Calculated properties

Calculations on the band of the O-H stretch of OH bonded to Si (one mode per cell) at the reacting site after the step O-HfCl3* + H2O2 → O-HfCl2(OOH)* + HCl (earlier: HfCl4 binds at O-H and loses Cl as HCl) on hydroxylated α-cristobalite SiO₂(101) (single silanols, 4.9 OH/nm²) (1.6 nm² surface cell) with r2SCAN+rVV10 (remark: the product may have lower forms) yield a mean bond distance of the stretching bonds of 0.962 Å and an interatomic force constant along the bond axis, from the Cartesian Hessian of 49.8 eV/Å².